When MgYPd in Pnma, #62 is calculated with PET-MAD-S 1.6 (machine-learned potential), the bulk modulus K is 64 GPa.

We ran PET-MAD-S 1.6 (machine-learned potential) on HfTi3P5 in Cm and found that its bulk modulus K is 104 GPa.

We ran MACE-MPA-0 (machine-learned potential) on Rh6Al2B in Fm-3m, #225 and found that its bulk modulus K is 213 GPa.

We ran rVV10 on SnZnTe2 in P6_3mc, #186 and found that its bulk modulus K is 24 GPa.

We ran GGA-PBEsol on Ti2Mo5 in R-3m, #166 and found that its bulk modulus K is 227 GPa.

We ran PET-OMat-S (machine-learned potential) on AcLaS4 in Cm and found that its bulk modulus K is 58 GPa.

We ran PET-MAD-S 1.6 (machine-learned potential) on Sc5Pt4Ga in P4/mmm and found that its bulk modulus K is 111 GPa.

When YTiNbIr2 in I-4m2 is calculated with GGA-PBEsol, the bulk modulus K is 170 GPa.

When Hf4IrRh3As4 in P-43m, #215 is calculated with r²SCAN, the bulk modulus K is 170 GPa.

When Pt5NiGe4 in Amm2, #38 is calculated with MACE-MPA-0 (machine-learned potential), the bulk modulus K is 163 GPa.

When Be3ZnTeS3 in R3m, #160 is calculated with GGA-PBEsol, the bulk modulus K is 80 GPa.

We ran MACE-MPA-0 (machine-learned potential) on La4Sb3Bi in I4/mmm and found that its bulk modulus K is 49 GPa.